Q: What does MEAM (force field) give for a NiCu₅(101̄0) slab (P3̄m1, trigonal) (6.5 Å thick film)?
A: The specific surface energy is 1.4 J/m^2.

Task: estimate the r²SCAN result for a RhCoPt₂(112̄0) slab (R3̄m, rhombohedral) (5.4 Å thick film) (remark: doubtful).
Answer: specific surface energy 2.1 J/m^2

Task: estimate the WC result for a SrPd₂Bi(100) slab (Pna2₁, orthorhombic) (11.6 Å thick film) (remark: doubtful: it includes the strain energy of another functional's geometry).
Answer: specific surface energy 0.8 J/m^2

Q: What does r2SCAN+D3(BJ) give for a CuGaAl(100) slab (P4/nmm, tetragonal) (22.4 Å thick film)?
A: The specific surface energy is 1.6 J/m^2.

Q: What does GGA-PBEsol give for a Ca₃Al₂Ge₄(110) slab (C2/m, monoclinic) (3.8 Å thick film)?
A: The specific surface energy is 1.0 J/m^2.

Q: What does PET-OMat-S (machine-learned potential) give for a Pt₂CuIn(100) slab (I4/mmm, tetragonal) (6.0 Å thick film)?
A: The specific surface energy is 1.4 J/m^2.

Q: What does LDA give for a Ti₃Ni(001) slab (Cmcm, orthorhombic) (8.2 Å thick film) (remark: doubtful: it includes the strain energy of another functional's geometry)?
A: The specific surface energy is 2.3 J/m^2.

Q: What does MACE-MPA-0 (machine-learned potential) give for a MgCd₂S₂Se(100) slab (Imm2, orthorhombic) (6.2 Å thick film)?
A: The specific surface energy is 0.4 J/m^2.

Q: What does PET-MAD-S 1.6 (machine-learned potential) give for a Hf₂GaN(112̄0) slab (R3̄m, rhombohedral) (9.5 Å thick film)?
A: The specific surface energy is 2.1 J/m^2.

Q: What does PET-OMat-S (machine-learned potential) give for a Cs₅AgBr₄(110) slab (I4/mmm, tetragonal) (7.2 Å thick film)?
A: The specific surface energy is 0.1 J/m^2.

Task: estimate the HSE result for a Sc₄In₂O(001) slab (I4/mmm, tetragonal) (15.1 Å thick film) (remark: doubtful: it includes the strain energy of another functional's geometry).
Answer: specific surface energy 0.8 J/m^2

Q: What does MACE-MPA-0 (machine-learned potential) give for a Heusler TiFe₂Al(110) slab (8.1 Å thick film)?
A: The specific surface energy is 2.4 J/m^2.

Q: What does SevenNet-l3i5 (machine-learned potential) give for the (100) surface of Y3Pd2 (P4/mbm) (11.5 Å film)?
A: The specific surface energy is 0.8 J/m^2.

Task: estimate the HSE12 result for the (001) surface of Pd8AuZn2 (C2/m) (11.8 Å film) (remark: doubtful: it includes the strain energy of another functional's geometry).
Answer: specific surface energy 1.5 J/m^2

Task: estimate the GGA-PBEsol result for a Sc₃GaO(110) slab (Cmcm, orthorhombic) (12.7 Å thick film).
Answer: specific surface energy 1.5 J/m^2

Task: estimate the GGA-PBEsol result for a ZrNbSb(100) slab (Pnma, orthorhombic) (14.7 Å thick film).
Answer: specific surface energy 2.3 J/m^2

Task: estimate the r²SCAN result for a ZrGa₂Al₃(001) slab (C2/c, monoclinic) (3.9 Å thick film).
Answer: specific surface energy 1.1 J/m^2

Task: estimate the r²SCAN result for a Rb₂PdH₄(100) slab (I4/mmm, tetragonal) (9.0 Å thick film).
Answer: specific surface energy 0.2 J/m^2

Q: What does HSE give for an AuSnAs(112̄0) slab (P3m1, trigonal) (3.9 Å thick film) (remark: doubtful: it includes the strain energy of another functional's geometry)?
A: The specific surface energy is 0.5 J/m^2.

Q: What does vdW-DF give for a fluorite-type mercuric fluoride(110) slab (3.9 Å thick film)?
A: The specific surface energy is 0.5 J/m^2.

Q: What does SevenNet-l3i5 (machine-learned potential) give for the (11-20) surface of LiBa2CuP2 (P-6m2) (8.6 Å film)?
A: The specific surface energy is 0.6 J/m^2.

Task: estimate the r²SCAN result for a SrInP(100) slab (P4/nmm, tetragonal) (6.4 Å thick film).
Answer: specific surface energy 0.8 J/m^2

Q: What does r2SCAN+rVV10 give for a ScTiNi(001) slab (Pnma, orthorhombic) (11.0 Å thick film)?
A: The specific surface energy is 2.1 J/m^2.

Task: estimate the r²SCAN result for a Cd₃Hg₂S₅(010) slab (Imm2, orthorhombic) (10.3 Å thick film).
Answer: specific surface energy 0.3 J/m^2

Q: What does vdW-DF3-opt1 give for a Na₂ZnSiSe₄(100) slab (I4̄, tetragonal) (16.6 Å thick film) (remark: doubtful: it includes the strain energy of another functional's geometry)?
A: The specific surface energy is 0.4 J/m^2.

Task: estimate the HSE result for the (10-10) surface of FeCo4Pt (P6/mmm) (6.9 Å film) (remark: doubtful: it includes the strain energy of another functional's geometry).
Answer: specific surface energy 1.8 J/m^2

Task: estimate the r2SCAN+SOC result for a cubic dizirconium carbide(001) slab (4.7 Å thick film).
Answer: specific surface energy 1.8 J/m^2

Q: What does GGA-PBEsol give for a SrLa₂(101̄1) slab (P3̄m1, trigonal) (15.5 Å thick film)?
A: The specific surface energy is 0.7 J/m^2.

Task: estimate the HSE result for the (110) surface of ScAuZnIn (F-43m) (4.7 Å film) (remark: doubtful: it includes the strain energy of another functional's geometry).
Answer: specific surface energy 0.9 J/m^2

Q: What does HSE give for the (100) surface of LaYS₃ (lanthanum yttrium sulfide) (P2₁/m, monoclinic) (15.6 Å thick film)?
A: The specific surface energy is 0.5 J/m^2.

Q: What does r²SCAN give for a Sc₃RhNi₂(110) slab (P4/mmm, tetragonal) (6.6 Å thick film)?
A: The specific surface energy is 1.6 J/m^2.

Task: estimate the GGA-PBEsol result for a HfH₂Se₂(110) slab (C2/m, monoclinic) (13.2 Å thick film).
Answer: specific surface energy 0.4 J/m^2